| Compound | Space group | System | Functional | Result |
|---|---|---|---|---|
| ordered CaMg0.5Zn0.5AsCl | P3m1 | light: 450, lifetime: 1, gap: G0W0, bands: semilocal | a photovoltaic cell's simulation (drift-diffusion, with G0W0's gap and AMSET on r2SCAN's bands) | power conversion efficiency under 450 nm laser illumination 65.6 %; Voc (450 nm laser) 2.14 V; short-circuit current per unit incident power under 450 nm laser illumination 346 mA/W; FF under 450 nm laser irradiation 89 % |
| Pb5SnO8 | P21212 | - | a photovoltaic cell's simulation (drift-diffusion, with HSE06's gap and AMSET on r2SCAN's bands) | power conversion efficiency under 450 nm laser illumination 51.7 %; FF under 450 nm laser irradiation 83 %; short-circuit current per unit incident power under 450 nm laser illumination 332 mA/W; Voc (450 nm laser) 1.88 V |